Calculations on a single Ru adatom on Ru(0001) with 25% of the surface-layer atoms replaced by Ga with DFT (PBEsol) (remark: not checked against measurements; functionals disagree on its spin; the added element's arrangement is assumed) yield a surface migration energy by the hopping mechanism, easiest direction of 0.803 eV.

Calculations on the gas-phase reaction Al(C2H5)2(dmap) → AlH(C2H5)(dmap) + C2H4 (dmap: 1-dimethylamino-2-propoxide) with ωB97M(2)//PBE0-D3(BJ) (remark: the same calculation in ωB97M-V missed its lab check) yield a ΔHr(T = 298 K) of 118.3 kJ mol⁻¹.

With harmonic transition-state theory on RPBE//rev-vdW-DF2, we obtain for cleavage of hydrogen from surface-bound Ru(OH), with RuO and H both staying adsorbed, on RuAl(100) terminated by aluminum a log10(k1/s⁻¹), forward step, T = 200 °C of -1.4, a log10(k1/s⁻¹), forward step, T = 300 °C of 0.8, a log10(k1/s⁻¹), forward step, T = 400 °C of 2.4 and a log10 of the reverse rate coefficient in s⁻¹ per surface site at 300 °C, for unit coverages of the reacting species of 4.2.

Calculations on the reaction O-H* + Ru(tmm)(CO)3 → O-Ru(CO)3(tmm·H)* (Ru(tmm)(CO)3 = tricarbonyl(trimethylenemethane)ruthenium) at a full inhibitor layer of bis(dimethylamino)dimethylsilane (bound by SiMe2(NMe2)2 + H* → SiC4H12N* + C2H7N; 2.0 per nm²) on amorphous TiO2 film surface with an areal OH density of 4.1/nm² (1.46 nm² of surface per supercell) with rev-vdW-DF2//r2SCAN+rVV10 (remark: not checked against measurements; an unconfirmed saddle; one patch of a glass that a learned potential made) yield an ETS relative to the separated reactants of 1.03 eV, a surface reaction barrier starting from the adsorbed state of 1.53 eV and a change in transition-state energy due to the inhibitor (inhibited − uninhibited, most favorable site on each) of 0.68 eV.

With rev-vdW-DF2, we obtain for solid Ag2(C10H19N2)2 (C10H19N2 has SMILES CC(C)(C)N=C1CCC(C)(C)[N-]1) (molecular solid, P21/c, 2 f.u. per primitive cell) a ⟨Ag–N⟩ of 2.099 Å, a mean bridged Ag-Ag distance of 2.680 Å, a minimum intermolecular C–H distance of 2.80 Å, an intermolecular d_min(H···H) of 2.23 Å, a minimum intermolecular N–H distance of 2.82 Å and a minimum intermolecular Ag–C distance of 3.70 Å.

Calculations on the reaction O-[C4H12NSi]* + MoCl5 → O-MoCl4* + [C4H12NSi]Cl at a full inhibitor layer of bis(dimethylamino)dimethylsilane (bound by SiMe2(NMe2)2 + H* → SiC4H12N* + C2H7N; 1.8 per nm²) on amorphous Al2O3 film surface with an areal OH density of 7.2/nm² (1.11 nm² surface unit cell, gas-phase pressure of 10 Pa) with transition-state theory on r2SCAN+rVV10 (remark: not checked against measurements; an unconfirmed saddle; one patch of a glass that a learned potential made; other bonds change too; the slab has a lower form; with estimated vibrations) yield a log10(r_net / s⁻¹) per site at 250 °C, competing reactions neglected of -7.1, a log10(r_net / s⁻¹) per site at 400 °C, competing reactions neglected of -6.0 and a log10(r_net / s⁻¹) per site at 550 °C, competing reactions neglected of -5.4.

With PBE0-D3(BJ)//ωB97X-D3(BJ), we obtain for the gas-phase dissociative electron attachment e⁻ + Se(tBu)Cl → Se(tBu)⁻ + Cl (remark: not checked against measurements) a thermochemical onset at 0 K of 0.97 eV.

Calculations on the reaction Si-H + H2O → Si-OH + H2 of one molecule with one Si-H bond in SiN:H (Si-rich, amorphous, H content 13 at.%, model Si52N56H16) (at one 1.49 Å bond picked as typical, with the attacked Si bonded to 1 H, 1 N and 2 Si, and the leaving H to 1 Si) with transition-state theory on r2SCAN+rVV10 (remark: not checked against measurements; the glass is a bond-switching model; no tunnelling or back reaction) yield a decadic logarithm of the kinetic prefactor in s⁻¹ with the zero-point vibrational term at 900 °C of 11.9.

With transition-state theory on optB88-vdW//r2SCAN+rVV10, we obtain for the reaction thiophene → C4H3S* + H* (by C-H scission, on the surface's metal atoms) on pristine TiN(100) (1.16 nm² surface unit cell, gas-phase pressure of 10 Pa) (remark: r2SCAN+rVV10 missed its lab check on sticking probabilities; assumes that the H is carried off) a log10(r_net / s⁻¹) per site at 150 °C, competing reactions neglected of -6.0, a log10(r_net / s⁻¹) per site at 250 °C, competing reactions neglected of -4.7, a log10(r_net / s⁻¹) per site at 350 °C, competing reactions neglected of -3.8 and a log10(r_net / s⁻¹) per site at 450 °C, competing reactions neglected of -3.1.

Calculations on dissociative electron attachment to gas-phase CoOCl yielding Cl⁻ and CoO with CCSD(T)//ωB97X-D3(BJ) (remark: not checked against measurements; some of this molecule's thresholds have a large triples correction) yield a thermochemical onset at 0 K of 0.51 eV.

Calculations on a surface Zn atom (bonded to 4 O; 1.3 Å below the adsorbate-free surface's top heavy atom; one of 3 alike) beside reacted GaMe3 (split into C2H6Ga (on O) and CH3 (on Zn)) on hydroxylated wurtzite ZnO(0001) surface with 5.6 OH per nm² in bridge sites (adsorption density 0.92 nm⁻²) with HSE06 ΔSCF on r2SCAN+rVV10 geometries (remark: its lab check passed, but had no case like this; the slab has an unscreened polarization field; the slab's own field lowers the top's lines by roughly 0.2 eV against the substrate's; its calibration, in a metal, may not carry over; other products may be lower) yield a Zn 2p3/2 core-level binding energy (CLBE, from the surface's pre-adsorption vacuum level, aligned to one measured peak) of 1024.76 eV.

With r2SCAN on r2SCAN+rVV10 geometries, we obtain for the reaction Si-Si + H2 → Si-H + H-Si of one molecule with one Si-Si bond in silicon (amorphous, hydrogenated, 10 at.% H, cell formula H12Si108) (averaged over 3 representative bonds) (remark: barely checked against measurements; a learned potential made the glass; some cells of the glass have a lower form; probably about 0.2 eV too low, to judge by coupled cluster on molecules) an ETS (vs. free gas + empty glass) of 2.14 eV.

Calculations on C on the O site next to Mg on the Hf site (C(O)–Mg(Hf)) in monoclinic HfO2 (P2_1/c, no. 14) (charge +2, on the O site with 3 Hf at 2.04 to 2.14 Å, atom: C with 2 O at 1.31 to 1.34 Å, 1 Mg at 2.34 Å and 2 Hf at 2.41 to 2.61 Å, part of the defect) with r2SCAN ΔSCF (remark: such values missed their lab check) yield an initial-state term of ΔEB(C 1s) (reference: interstitial C, defect charge +4) of -3.01 eV.

With DFT (PBEsol), we obtain for scandium-doped wurtzite GaN (16.7% of cation sites) (film orientation (0001), biaxial strain +2%, one Ga40Sc8N48 SQS, switching path: uniform, via layered hexagonal) (remark: the same calculation in r2SCAN+rVV10 missed its lab check; real films switch at far lower fields) a forward-switching intrinsic Ec, from the steepest gradient of the energy–polarization path of 26.4 MV/cm and an intrinsic Ec from the steepest slope of the path (backward) of 26.5 MV/cm.

Calculations on calcium palladium arsenide (CaPd2As2) (I4/mmm, no. 139) (r2SCAN-relaxed structure) with HSE06 + Boltzmann transport with a constant mean free path (remark: the same calculation in r2SCAN missed its lab check) yield a 295 K Hall concentration (unsigned, from the mean Hall coefficient) of 14.2 ×10²² cm⁻³ and a Hall mobility per nm of mean free path at 295 K of 0.303 cm² V⁻¹ s⁻¹.

With r2SCAN+rVV10//rev-vdW-DF2, we obtain for V5Si3 (I4/mcm) (remark: not checked against measurements) a harmonic formation free energy at 200 °C of -0.608 eV atom⁻¹, a harmonic formation free energy at 300 °C of -0.602 eV atom⁻¹ and a harmonic formation free energy at 400 °C of -0.596 eV atom⁻¹.

With r2SCAN+rVV10 with spin–orbit coupling, we obtain for Te substitutional at the Se site of freestanding single-layer GaSe (remark: such values missed their lab check) a transition level ε(+1/0) measured from the VBM of -0.32 eV, a transition level ε(+1/0) measured down from the CBM of 2.89 eV, a vacuum-aligned ε(+1/0) of -6.38 eV, a transition level ε(0/-1) measured from the VBM of 2.99 eV, a transition level ε(0/-1) measured down from the CBM of -0.42 eV and a vacuum-aligned ε(0/-1) of -3.07 eV.

With RPBE//rev-vdW-DF2, we obtain for the reaction SiBr3CH3* → SiBr2CH3* + Br* on Si-terminated TiSi(210) (axes b < c < a) (remark: not checked against measurements) a ΔE_rxn (species adsorbed separately) of -1.27 eV.

Calculations on gaseous GeHMe3 (name: trimethylgermane) with ωB97M-V without VV10//ωB97X-D3(BJ) (remark: not checked against measurements) yield a rotationally averaged electronic polarisability in the static limit of 10.6 Å3.

Calculations on the gas-phase ion-pair formation e⁻ + GeH3(iBu) → GeH3⁻ + iBu⁺ (rearranged) + e⁻ with ωB97M-V//ωB97X-D3(BJ) (remark: not checked against measurements) yield a thermochemical onset at 0 K of 7.91 eV.

Calculations on an O atom (bonded to 2 In and 2 Ga; 3.24 Å from the defect) at an O vacancy (charge +2; the missing O was bonded to 3 In; nearest metals In at 2.2 Å, In at 2.3 Å, In at 2.4 Å, Zn at 2.8 Å and Ga at 3.4 Å) in amorphous InGaZnO4 (cooled at 3 K/ps) with DFT (r2SCAN) (remark: such values missed their lab check; a learned potential made the glass; includes a lasting rearrangement of the glass) yield a NQCC C_Q for ¹⁷O of -1.94 MHz and a η (EFG) of 0.88.

Calculations on gaseous SnF2(NH2) (name: amidodifluorotin) with r2SCAN-D4//ωB97X-D3(BJ) (remark: not checked against measurements; a structure keeps a stray imaginary mode) yield an ionization energy (adiabatic) of 8.94 eV.

With ωB97M-V//ωB97X-D3(BJ), we obtain for the gas-phase ligand-exchange reaction IrF6 + Al(CH3)2Cl → IrClF5 + Al(CH3)2F (remark: not checked against measurements; the saddle lies below the separated products; strong spin-orbit coupling is left out) an activation enthalpy ΔH‡ at 298 K (quartet pathway, relative to isolated reactants) of -93.1 kJ mol⁻¹.

With rev-vdW-DF2, we obtain for surface-bound Si(CH3)2(N(C(CH3)(NCH3))(CH3)) on a (111)-oriented iridium substrate (remark: this method missed its lab check) a formation energy relative to CH4(g), NH3(g), SiH4(g) and H2(g) of 1.62 eV.

Calculations on the gas-phase dissociative ionization e⁻ + BCl2(OSiMe3) → BCl2 + OSiMe3⁺ (rearranged) + 2 e⁻ with B2GP-PLYP-D3(BJ)//ωB97X-D3(BJ) (remark: not checked against measurements) yield a thermochemical onset at 0 K of 12.43 eV.

With optB88-vdW//rev-vdW-DF2, we obtain for CCCH2CHO* → CH2CHO* + C2* on W(110) (remark: not checked against measurements) a ΔE_rxn (species adsorbed separately) of -0.37 eV.

With DLPNO-CCSD(T)/CBS//B3LYP-D4 plus ωB97M-V/SMD solvation, we obtain for the rupture of the Si–N linkage upon OH⁻ attack on Si(NH2)3–NH2 (a molecular model of silicon nitride) in aqueous media (3 added explicit waters, c(etchant) = 1 mol/L, along the associative path) (remark: this method missed its lab check; in ωB97M-V/SMD it lies below a neighboring minimum, so is no barrier from that side) a G_rel of the 3rd TS (Si–N bond scission with H transfer, T = 25 °C, zero at isolated reactants) of 32.6 kJ mol⁻¹.

Calculations on interstitial Al (Al(i)) in PdAl intermetallic (P2_13, no. 198) with DFT (PBEsol) (remark: the same calculation in r2SCAN missed its lab check on diffusion in compounds; its lowest form is Al on Pd's site plus Pd interstitial) yield a diffusion barrier of 0.11 eV and a Q (formation plus migration), stoichiometric crystal at 300 °C of 3.95 eV.

With DFT (r2SCAN), we obtain for interstitial carbon atom at the Frank partial dislocation bounding an extrinsic stacking fault in Si (Fd-3m, no. 227) (Burgers vector 1/3⟨111⟩, line along ⟨110⟩, fault plane (111), core structure: 5/7 ring, with every atom fourfold, one defect per 15.4 Å of line) (remark: not checked against measurements) a charge transition level ε(+1/0) in the bulk, relative to the VBM of 0.12 eV and a charge transition level ε(0/-1) in the bulk, relative to the VBM of 0.69 eV.

With DFT-LDA, we obtain for the perovskite modification of CaHfO3 (P21/c film in (111) orientation, strained 0% along both in-plane directions, a ≤ b ≤ c in the pseudocubic basis) (remark: the same calculation in PBEsol on the r2SCAN+rVV10 structure missed its lab check) an ion-clamped dielectric constant in the a direction of 4.41, a high-frequency relative permittivity ε∞ in the b direction of 4.50 and an ε∞ along c of 4.50.

With DFT (r2SCAN), we obtain for migration of the F interstitial in Ni3Al intermetallic (Pm-3m, no. 221) (highest-energy TS for 3D migration, F coordination: 2 Al + 4 Ni) (remark: run without spin, though r2SCAN would give the crystal moments) a shortest F-Al interatomic distance of 1.96 Å, a shortest F-Ni interatomic distance of 2.02 Å, a distance from F to the nearest ideal Ni lattice site of 1.76 Å and a jump length of F of 0.87 Å.

With CCSD(T)//ωB97X-D3(BJ), we obtain for the gas-phase dissociative ionization e⁻ + GeHEt → GeEt + H⁺ + 2 e⁻ (remark: not checked against measurements) a thermochemical onset at 0 K of 16.53 eV.